First-principles data

Calculations on C at an interstitial site near the interface between (11-20)-oriented 4H-SiC and its SiO2 overlayer (0.9 Å into the amorphous SiO2 from interface 1, bonded to 1 C + 2 Si at charge +2, bonded to 1 C + 2 Si at charge -2) with TASK (remark: one site in one model; includes a wider rearrangement of the stack; the same calculation in HSE06 missed its lab check) yield an ε(+1/0) − E_VBM, 4H-SiC of 0.34 eV. Calculations on an O vacancy near the Al2O3/4H-SiC(0001) interface (2.2 Å into the amorphous Al2O3 from interface 2, the C face, (000-1), of 4H-SiC against Al2O3, at a site bonded to 3 Al) with hybrid DFT (HSE06) (remark: one site in one model; includes a wider rearrangement of the stack; not converged with the cell's size; a lower structure may be missing; this method missed its lab check) yield an ε(+2/0) − E_VBM, 4H-SiC of 1.74 eV, an EC − E(+2/0) for 4H-SiC of 1.39 eV, a defect level (+2/0) above EV of a-Al2O3 of 3.99 eV and a conduction band minimum of amorphous Al2O3 minus the (+2/0) charge transition level of 1.45 eV.